Simulation summary

Formula & Symmetry & Theory & Electronic DOS in a window of about ±0.4 eV centered on the Fermi energy [states/eV per atom] \\
\hline
In4HgTe3 & P2/c & r2SCAN & 0.351 \\